Computed values

[transition-state theory on r2SCAN+rVV10] Ru(0001), with a quarter layer of O in hcp hollows (2×2), reaction RuCp2 → Ru(C5H5)* + C5H5* (RuCp2 = bis(cyclopentadienyl)ruthenium), 1.01 nm² cell, gas at 10 Pa (remark: this method missed its lab check on sticking probabilities; the product can fall back, so it assumes a further step that takes 1 s; the saddle covers only part of the step; with estimated vibrations): log₁₀ of the net reaction rate per surface site (s⁻¹) at 150 °C, side reactions ignored = 3.7, log₁₀ of the net reaction rate per surface site (s⁻¹) at 250 °C, side reactions ignored = 2.6, log₁₀ of the net reaction rate per surface site (s⁻¹) at 350 °C, side reactions ignored = 0.2, log₁₀ of the net reaction rate per surface site (s⁻¹) at 450 °C, side reactions ignored = -1.6
[HSE06 on r2SCAN geometries] amorphous InZnO_x (In/Zn = 1/5), O atom (bonded to 1 In and 2 Zn; 2.77 Å from the defect) at an O vacancy holding one H (charge -1; as H on metal; the missing O was bonded to 3 In; nearest metals In at 2.1 Å, In at 2.1 Å, In at 2.3 Å, In at 3.5 Å and Zn at 3.5 Å) (remark: such values missed their lab check; a learned potential made the glass; it may ionize in a larger cell; metals trap two of the electrons, and in HSE06 such forms are almost never as stable as charge +1): ¹⁷O quadrupolar coupling constant C_Q = 4.60 MHz
[PBEsol ΔSCF on r2SCAN+rVV10 geometries] amorphous Al2O3 with 7.2 OH per nm², Si atom (bonded to 2 H, and to O of the surface) of intact adsorbed SiH2, coverage 0.90 per nm² (remark: not checked against measurements; one small patch, and a learned potential made the glass; the surface is metastable, as it has a lower form; at best metastable, as a reacted form is lower; a bond of the surface opens): XPS chemical shift of Si 2p3/2 vs. Si bonded to 2 H in SiH₂(g) = -3.24 eV
[HSE06-D3(BJ)//r2SCAN+rVV10] amorphous MoO3 with 4.1 OH per nm² (a model of molybdenum's native oxide), reaction [C4H9S]* + Hf(NMe2)4 → NMe2* + [C4H9S]Hf(NMe2)3 (Hf(NMe2)4 = tetrakis(dimethylamido)hafnium) at a full inhibitor layer of butanethiol (bound by BuSH + OH* → C4H9S* + H2O; 4.1 per nm²), less one molecule per cell,, 1.46 nm² cell (remark: not checked against measurements; one patch of a glass that a learned potential made): reaction energy to the fully separated products, referenced to the separated reactants = 1.05 eV
[ωB97M-V//ωB97X-D3(BJ)] gaseous RhCp(PH3), name: (cyclopentadienyl)(phosphine)rhodium (remark: not checked against measurements; a ground state's spin is unsure): ionization energy without geometry relaxation = 6.40 eV, adiabatic ionisation energy = 6.11 eV, E(neutral) − E(anion) with both at the neutral equilibrium geometry = 0.60 eV, electron affinity (adiabatic) = 0.92 eV
[r2SCAN+rVV10] monoclinic (P21/c) ZrO2 with Gd on 6.25% of the cation sites and compensating vacancies on 1.56% of the O sites, clamped to the polar phase's (001) plane at -3% biaxial strain, in its own lowest orientation, one quasi-random Zr30Gd2O63 cell (remark: not checked against measurements; the monoclinic phase is strongly distorted): ε_r^S (static, mean) = 19.4, zero-frequency out-of-plane permittivity, strain-clamped, with the long axis along the film normal and an in-plane twofold axis = 16.6, mean high-frequency relative permittivity = 4.82, smallest principal static relative permittivity, strain-clamped = 16.5, second-largest principal static permittivity at constant strain = 19.8, largest principal static ε_r at constant strain = 22.0
[r2SCAN+rVV10] Si(OEt)4 adsorbed on bare Si(100), with buckled dimers (p(2×2)), associative (non-dissociative) adsorption at 0.85 nm⁻² (remark: at best metastable, as a reacted form is lower in r2SCAN+rVV10): Bader net charge on the adsorbed molecule or its fragments = -0.14 e, vacuum-level change caused by the adsorbate = -1.16 eV
[r2SCAN+rVV10] bare W(110), reaction MoCl5 → MoCl4* + Cl* at a full inhibitor layer of pentanenitrile (bound by BuCN → C5H8N* + ½ H2; 2.7 per nm²), 1.48 nm² cell (remark: not checked against measurements; an unconfirmed saddle; the inhibitors move aside, over an unknown barrier): apparent barrier (transition state vs. separated reactants) = -1.83 eV, activation energy E_a referenced to the adsorbed state = 0.27 eV, ΔE_TS, inhibited minus uninhibited surface, each at its best site = 4.93 eV
[TASK] near-interfacial O_i defect in an a-Al₂O₃/a-InGaZn₄O₇ stack, defect bonded to 2 Al and 1 In at q = +1 and to 2 Al and 1 In at q = -2, located in amorphous Al₂O₃ 1.4 Å from interface 2 (remark: one site in one model; the defect moves or rebonds away from this site; its depth differs with its charge; the same calculation in HSE06 missed its lab check): U_eff (q = 0) = 0.88 eV, U_eff (q = -1) = -0.45 eV
[r2SCAN molecular dynamics] pristine Re(0001), recoil ejection of Re from the surface, outermost rhenium atom, bonded to 9 Re neighbors in the surface, launched outward along the normal with 11.34 eV, 0.79 nm² surface cell at 0 K, one trajectory: kinetic energy of Re along the surface normal at t = 15.95 fs = 10.07 eV, kinetic energy of Re along the surface normal at t = 33.37 fs = 8.24 eV, kinetic energy of Re along the surface normal at t = 49.44 fs = 6.58 eV, kinetic energy of Re along the surface normal at t = 71.63 fs = 4.66 eV, kinetic energy of Re along the surface normal at t = 98.39 fs = 3.07 eV, kinetic energy of Re along the surface normal at t = 125.72 fs = 2.05 eV
[HSE06] oxygen vacancy with incorporated hydrogen near the interface between amorphous HfO₂ and the amorphous In₃GaZn₂O₈ beneath it, z = 0.1 Å into amorphous HfO₂, with z = 0 at interface 1 (remark: one site in one model; one charge is only metastable; the glass itself may hold the carrier; the passivant doesn't stay bonded at the defect; includes a wider rearrangement of the stack; this method missed its lab check): +3/+1 CTL referenced to the VBM of amorphous In₃GaZn₂O₈ = 2.83 eV, +2/+1 CTL referenced to the VBM of amorphous In₃GaZn₂O₈ = 2.27 eV
[PBE0-D3(BJ)//ωB97X-D3(BJ)] gas-phase protolysis Ru(C2H5)Cp(CO)2 + HI → Ru(C2H5)I(CO)2 + CpH (remark: the same calculation in ωB97M-V missed its lab check on transition metals' reaction enthalpies): enthalpy change of the reaction at 298 K = 68.9 kJ/mol
[r2SCAN+rVV10] Si(001)-(2×1), bare except at the reaction site, reaction Br* + H* → HBr(g) (recombinative desorption) at the two atoms of one dimer (Ge-Br and Ge-H), periodic surface cell, 2.36 nm² (remark: not checked against measurements): E_rxn to fully separated products = 2.16 eV, reaction energy ΔE before by-product desorption, products adsorbed = 1.73 eV, E_des (product) = 0.43 eV
[scalar-relativistic Hartree-Fock] N + Ti system (two neutral atoms in free space), lowest-energy spin-unrestricted solution found (remark: unlike r2SCAN's): number of unpaired electrons (n_α − n_β) at r = 0.4 Å = 3
[HSE06 ΔSCF on r2SCAN+rVV10 geometries] bare bixbyite In2O3(111), O atom (in C2H3O2; bonded to C, and to In of the surface; one of 2 alike) of reacted acetic acid (split into C2H3O2 (on In) and H (on O)), coverage 0.56 per nm² (remark: other products may be lower): O 1s binding energy (referenced to the vacuum level of the adsorbate-free surface, calibrated to one measured line) = 537.01 eV, O 1s core-level shift with respect to the substrate line = 2.11 eV
[HSE06 on r2SCAN geometries] amorphous 1:1:2 indium-gallium-zinc oxide, In atom (bonded to 6 O; 3.53 Å from the defect) at interstitial H (charge -1; as a hydroxyl; nearest metals Ga at 2.3 Å, Zn at 2.4 Å, Zn at 2.5 Å, Ga at 2.6 Å and In at 2.8 Å) (remark: such values missed their lab check, which had only other elements; a learned potential made the glass; metals trap two of the electrons, and in HSE06 such forms are almost never as stable as charge +1; includes a lasting rearrangement of the glass): ¹¹⁵In nuclear quadrupole coupling constant (C_Q) = 216 MHz
[ωB97M-V//ωB97X-D3(BJ)] gaseous C2H, name: ethynyl radical (remark: not checked against measurements): ionization energy without geometry relaxation = 11.54 eV, E(neutral) − E(anion) with both at the neutral equilibrium geometry = 3.08 eV, E(neutral) − E(anion) at the anion's equilibrium geometry = 3.22 eV
[ωB97M-V//PBE0-D3(BJ)] gas-phase reaction AlEt2Cl → AlEtCl + Et (remark: not checked against measurements): bond dissociation enthalpy at 298 K = 328.7 kJ/mol, free energy change ΔG for the reaction at 298 K, 1 bar = 270 kJ/mol, free energy change ΔG for the reaction at 500 K, 1 bar = 228 kJ/mol, free energy change ΔG for the reaction at 700 K, 1 bar = 187 kJ/mol
[LAK on r2SCAN geometries] amorphous 1:1:4 indium-gallium-zinc oxide, Zn atom (neighbours O at 1.91, 1.93, 2.06, 2.24 and 2.25 Å; nearest metal Ga at 2.87 Å; 2.76 Å from the defect) at interstitial H (charge +1; as a hydroxyl; nearest metals Zn at 2.3 Å, Ga at 2.4 Å, Ga at 2.7 Å, Zn at 2.8 Å and Zn at 3.2 Å) (remark: such values missed their lab check; a learned potential made the glass; includes a lasting rearrangement of the glass): C_Q(⁶⁷Zn) = -31.5 MHz, EFG asymmetry parameter η = 0.42
[r2SCAN] grain boundary self-diffusion along the (112̄1)[11̄00] symmetric tilt boundary in hcp Ti (remark: this method missed its lab check; not relaxed in its magnetic state): E_f(Ti_i) = 1.95 eV
[r2SCAN] aluminum nitride (space group #186), wurtzite, [21̄1̄0] tension at a fixed hydrostatic pressure of 8 GPa, other stress components relaxed, stress and strain relative to the hydrostatic state: ΔV/V_0 at 13.8% tensile strain = 2.3 %, ΔV/V_0 at 14.4% tensile strain = 2.0 %, ΔV/V_0 at 14.7% tensile strain = 1.6 %
[r2SCAN+rVV10] Ta₃N₅ with an amorphous structure, reaction Ta-N + H2O → Ta-OH + H-N of one molecule with one Ta-N bond, at a typical 2.17 Å bond making Ta–N–Ta angles of 98° and 100°, target Ta bonded to 7 N, leaving N to 3 Ta (remark: this method missed its lab check on reaction energies; a learned potential made the glass; other bonds change too; the search is unsure in glasses with a metal; the molecule falls apart with no barrier; the attacked bond doesn't fully break): change in Gibbs free energy on reaction at 1 bar per gaseous species and 25 °C = -0.60 eV, change in Gibbs free energy on reaction at 1 bar per gaseous species and 400 °C = 0.06 eV, change in Gibbs free energy on reaction at 1 bar per gaseous species and 900 °C = 0.90 eV
[r2SCAN+rVV10] a shorted capacitor of tetragonal (P4mm) PbTiO3 (001) between RuO2-ended SrRuO3(001) electrodes, 17 cation planes thick, ending in PbO, cubic perovskite SrRuO3 strained to fit the film, abrupt single-domain model, with Ba in place of all the outermost cations at its top interface, polarized away from the top interface, planes counted from the interface that the polarization points away from (remark: not checked against measurements): out-of-plane polar off-centering of cations relative to anions in cation plane 13 = 0.26 angstrom, out-of-plane polar off-centering of cations relative to anions in cation plane 14 = 0.22 angstrom, out-of-plane polar off-centering of cations relative to anions in cation plane 15 = 0.26 angstrom, out-of-plane polar off-centering of cations relative to anions in cation plane 16 = 0.21 angstrom, out-of-plane polar off-centering of cations relative to anions in cation plane 17 = 0.27 angstrom
[optB88-vdW//rev-vdW-DF2] SiF₄* dissociation to SiF₃* and F* on NiSi(010) with mixed Ni/Si termination (indexed with b < a < c) (remark: not checked against measurements): energy change of the surface reaction, each species adsorbed on its own = -0.74 eV